Calculated properties

Ga7MgZn2 (Cmmm, orthorhombic) was studied in r2SCAN, where its Zn 3d projected DOS at the Fermi level (states/eV per Zn atom) equals 0.013, its Ga 4s projected DOS at the Fermi level (states/eV per Ga atom) equals 0.091 and its Ga 4p projected DOS at the Fermi level (states/eV per Ga atom) equals 0.31.